Computed values

cubic perovskite FeBaO3, substitutional Co on the Fe site, substituted fraction x = 1/7 / r²SCAN (remark: doubtful: the cells may differ in a second way, such as a distortion that only some of them made, so their differences needn't come from the stated change) / substitution energy 1.5 eV
lanthanum platinum borocarbide (I4/mmm), substitutional Ge on the C site, substituted fraction x = 1/5 / r2SCAN+SOC (remark: doubtful: it includes the strain energy of another functional's geometry) / substitution energy 2.6 eV
Pd4Pt6Si5 (C2), substitutional Co on the Pt site (site 5 of 6), substituted fraction x = 1/12 / HSE06 (remark: doubtful: it includes the strain energy of another functional's geometry) / substitution energy 1.4 eV
AlGa5Sb6 (Pm), substitutional Te on the Sb site (site 5 of 6), substituted fraction x = 1/12 / PET-MAD-S 1.6 (machine-learned potential) / substitution energy 0.0 eV
Hf3RhCu2Al3 (P31m), Zn substituting for Al, 1 in 9 / PET-OMat-S (machine-learned potential) / substitution energy 0.7 eV
wolframite-type magnesium molybdate (P2/c), substitutional Pd on the Mg site, substituted fraction x = 1/4 / PBEsol / substitution energy 6.1 eV
AlNb4SiC2 (P-6m2), substitutional As on the Si site, substituted fraction x = 1/4 / BEEF-vdW (remark: doubtful: it includes the strain energy of another functional's geometry) / substitution energy -0.1 eV
B2 PdSc, substitutional Au on the Pd site, substituted fraction x = 1/16 / PET-OMat-S (machine-learned potential) / substitution energy 0.2 eV